DFT results

1. SiBr2I adsorbed on Mo/Si-terminated tetragonal MoSi2(110): rev-vdW-DF2 shortest bond from adsorbate Br to surface Mo 2.72 Å, shortest bond from adsorbate Si to surface Mo 2.47 Å, shortest bond from adsorbate Si to surface Si 2.79 Å, shortest bond from adsorbate I to surface Mo 2.88 Å, longest Br-Si bond length within the adsorbate 2.58 Å, Si-I bond length within the adsorbate 2.83 Å
2. adsorbed SiBr₃ on Si-terminated Mo₅Si₃(110): rev-vdW-DF2 shortest bond from adsorbate Br to surface Mo 2.64 Å, shortest bond from adsorbate Si to surface Si 2.51 Å, longest Br-Si bond length within the adsorbate 2.73 Å